First-principles data

Compound & Symmetry & System & Theory & E_vac − E_VBM [eV] \\
\hline
Ba₂MgAl₂As₄ (barium magnesium aluminum arsenide) & C2/m & (010) face, 8.1 Å thick film & HSE12 & 3.76 \\